First-principles data

When Ta substituting for B (Ta_B) in zinc-blende boron arsenide is calculated with r2SCAN, the nearest-neighbour Ta–B distance, charge state -1 is 2.13 Å, the off-center displacement of Ta (charge state -1) is 2.01 Å, the nearest-neighbour Ta–B distance, charge state -2 is 2.11 Å and the off-center displacement of Ta (charge state -2) is 2.05 Å.